Calculated properties

- gaseous CoF(CO)3, name: tricarbonylfluorocobalt: binary-encounter-Bethe (BEB) theory on G0W0 levels//ωB97X-D3(BJ) (remark: not checked against measurements; a ground state's spin is unsure) total electron-impact ionization cross section at 70 eV 13.0 Å², total electron-impact ionization cross section at 100 eV 13.7 Å², total electron-impact ionization cross section at 200 eV 12.4 Å², total electron-impact ionization cross section at 500 eV 8.19 Å², total electron-impact ionization cross section at 1000 eV 5.24 Å²
- gaseous TiCl2I, name: dichloroiodotitanium: binary-encounter-Bethe (BEB) theory on G0W0 levels//ωB97X-D3(BJ) (remark: not checked against measurements) total electron-impact ionization cross section at 70 eV 15.5 Å², total electron-impact ionization cross section at 100 eV 14.6 Å², total electron-impact ionization cross section at 200 eV 11.2 Å², total electron-impact ionization cross section at 500 eV 6.38 Å², total electron-impact ionization cross section at 1000 eV 3.83 Å²
- gaseous 4-NCC6H4NH2, name: 4-aminobenzonitrile: binary-encounter-Bethe (BEB) theory on G0W0 levels//ωB97X-D3(BJ) (remark: not checked against measurements) total electron-impact ionization cross section at 70 eV 18.9 Å², total electron-impact ionization cross section at 100 eV 18.5 Å², total electron-impact ionization cross section at 200 eV 14.8 Å², total electron-impact ionization cross section at 500 eV 8.75 Å², total electron-impact ionization cross section at 1000 eV 5.32 Å²
- gaseous GaMe2(vinyl), name: dimethyl(vinyl)gallium: binary-encounter-Bethe (BEB) theory on G0W0 levels//ωB97X-D3(BJ) (remark: not checked against measurements) total electron-impact ionization cross section at 70 eV 15.1 Å², total electron-impact ionization cross section at 100 eV 14.6 Å², total electron-impact ionization cross section at 200 eV 11.7 Å², total electron-impact ionization cross section at 500 eV 7.03 Å², total electron-impact ionization cross section at 1000 eV 4.36 Å²
- gaseous MoF3, name: molybdenum trifluoride: binary-encounter-Bethe (BEB) theory on G0W0 levels//ωB97X-D3(BJ) (remark: not checked against measurements) total electron-impact ionization cross section at 70 eV 7.93 Å², total electron-impact ionization cross section at 100 eV 8.33 Å², total electron-impact ionization cross section at 200 eV 7.46 Å², total electron-impact ionization cross section at 500 eV 4.85 Å², total electron-impact ionization cross section at 1000 eV 3.07 Å²
- gaseous InOBr, name: bromooxoindium: binary-encounter-Bethe (BEB) theory on G0W0 levels//ωB97X-D3(BJ) (remark: not checked against measurements) total electron-impact ionization cross section at 70 eV 10.1 Å², total electron-impact ionization cross section at 100 eV 9.90 Å², total electron-impact ionization cross section at 200 eV 8.08 Å², total electron-impact ionization cross section at 500 eV 4.92 Å², total electron-impact ionization cross section at 1000 eV 3.04 Å²
- gaseous TiCl2(OH), name: dichloro(hydroxo)titanium: binary-encounter-Bethe (BEB) theory on G0W0 levels//ωB97X-D3(BJ) (remark: not checked against measurements) total electron-impact ionization cross section at 70 eV 12.4 Å², total electron-impact ionization cross section at 100 eV 12.1 Å², total electron-impact ionization cross section at 200 eV 9.70 Å², total electron-impact ionization cross section at 500 eV 5.75 Å², total electron-impact ionization cross section at 1000 eV 3.50 Å²
- gaseous AlF, name: aluminium monofluoride: binary-encounter-Bethe (BEB) theory on G0W0 levels//ωB97X-D3(BJ) (remark: not checked against measurements) total electron-impact ionization cross section at 70 eV 4.30 Å², total electron-impact ionization cross section at 100 eV 4.14 Å², total electron-impact ionization cross section at 200 eV 3.31 Å², total electron-impact ionization cross section at 500 eV 1.98 Å², total electron-impact ionization cross section at 1000 eV 1.22 Å²
- gaseous TeHPh, name: hydrido(phenyl)tellurium: binary-encounter-Bethe (BEB) theory on G0W0 levels//ωB97X-D3(BJ) (remark: not checked against measurements) total electron-impact ionization cross section at 70 eV 19.9 Å², total electron-impact ionization cross section at 100 eV 18.8 Å², total electron-impact ionization cross section at 200 eV 14.4 Å², total electron-impact ionization cross section at 500 eV 8.19 Å², total electron-impact ionization cross section at 1000 eV 4.91 Å²
- gaseous RuCl3, name: ruthenium trichloride: binary-encounter-Bethe (BEB) theory on G0W0 levels//ωB97X-D3(BJ) (remark: not checked against measurements) total electron-impact ionization cross section at 70 eV 15.4 Å², total electron-impact ionization cross section at 100 eV 14.9 Å², total electron-impact ionization cross section at 200 eV 11.7 Å², total electron-impact ionization cross section at 500 eV 6.86 Å², total electron-impact ionization cross section at 1000 eV 4.14 Å²
- gaseous GaHEt2, name: diethylhydridogallium: binary-encounter-Bethe (BEB) theory on G0W0 levels//ωB97X-D3(BJ) (remark: not checked against measurements) total electron-impact ionization cross section at 70 eV 16.0 Å², total electron-impact ionization cross section at 100 eV 15.5 Å², total electron-impact ionization cross section at 200 eV 12.3 Å², total electron-impact ionization cross section at 500 eV 7.42 Å², total electron-impact ionization cross section at 1000 eV 4.59 Å²
- gaseous ZnH(OEt), name: ethoxohydridozinc: binary-encounter-Bethe (BEB) theory on G0W0 levels//ωB97X-D3(BJ) (remark: not checked against measurements) total electron-impact ionization cross section at 70 eV 10.7 Å², total electron-impact ionization cross section at 100 eV 10.8 Å², total electron-impact ionization cross section at 200 eV 9.24 Å², total electron-impact ionization cross section at 500 eV 5.91 Å², total electron-impact ionization cross section at 1000 eV 3.75 Å²